Calculated properties

rev-vdW-DF2 gives the band of the antisymmetric C-H stretch of CH3 bonded to Si (2 modes per cell) at the reacting site after the step SiH3CH3(g) → SiH2CH3* + H* (at the two atoms of one dimer (bare Si and bare Ge)) on clean 2×1-reconstructed Si(001) surface (in-plane cell area of 2.4 nm²) (remark: the product may have lower forms) a bond length averaged over the stretching bonds of 1.103 angstrom.
rev-vdW-DF2 gives the band of the symmetric Ru-C stretch of CH bonded to two C and Ru (one mode per cell) at the reacting site after the step O-H* + Ru(EtCp)(dmpd) → O-Ru(EtCp)* + Hdmpd (dmpd = 2,4-dimethylpentadienyl) on α-cristobalite SiO2(101) with a single-silanol density of 4.9 nm⁻² (in-plane cell area of 1.6 nm²) (remark: the product may have lower forms) a bond length averaged over the stretching bonds of 2.117 angstrom.